| formula | case | functional | remark | integrated IR absorption intensity per cell, polarised along the surface normal [km/mol] |
|---|---|---|---|---|
| α-cristobalite SiO2(101) with 4.9 single silanols per nm² | band of the Si-O stretch of OH bonded to Si (mixed with the motion of the slab's own bonds; the higher in wavenumber of 2 such; one mode per cell) at the reacting site before the step O-HfCl3* + O → O-HfOCl2* + Cl (earlier: HfCl4 binds at O-H and loses Cl as HCl), 1.6 nm² cell | PBEsol | not checked against measurements | 8.8 |
| otherwise H-covered Si(110) | band of the twist of BH2 bonded to two Ge (mixed with the wag of H bonded to B and Ge; one mode per cell) at the reacting site after the step B2H6(g) → BH3* + BH3(g) (at two bonded surface atoms (bare Ge and bare Ge)), 1.3 nm² cell | PBEsol | not checked against measurements; the product may have lower forms | 0.8 |
| NH$_2$/NH-terminated β-Si$_3$N$_4$(0001) (6.0 NH$_2$ nm⁻², 6.0 NH nm⁻²) | band of the N-H stretch of hydrogen-bonded NH2 bonded to Hf and Si (one mode per cell) at the reacting site after the step N-H* + HfBr4 → N-HfBr3* + HBr, 1.5 nm² cell | rev-vdW-DF2 | not checked against measurements; the product may have lower forms | 14 |
| amorphous InGaZnO$_4$ with 6.9 OH/nm² | band of the antisymmetric C-H stretch of CH2 bonded to C and N (2 modes per cell) at the reacting site before the step O-SiH2(NEt2)* + H2O → O-SiH2(OH)* + HNEt2 (earlier: SiH2(NEt2)2 binds at O-H and loses NEt2 as HNEt2), 1.2 nm² cell | rev-vdW-DF2 | not checked against measurements; one small patch, and a learned potential made the glass | 1.1 |